Computed values

1. ordered Hf0.5Ti0.5Ge2 (C2/m, No. 12): HSEsol computed band gap Eg 0.0 eV
2. gray tin (elemental tin), substitutional titanium, substituted fraction x = 1/32: optB88-vdW substitution energy 1.7 eV
3. Ba5BiAs2 (I4/mcm, No. 140), neutral bismuth monovacancy, 32 atoms per supercell: SCAN (remark: doubtful: the average over energy may be far from the value at the Fermi level itself, and can even change the other way) density of electronic states g(E) within roughly 0.4 eV on either side of the Fermi level 0.554 states/eV per atom
4. Ag3TaSSe3 (R3m, No. 160): DFT-HSE06 computed max. energy gap near EF 2.469 eV, computed energy gap between occupied and unoccupied states 2.469 eV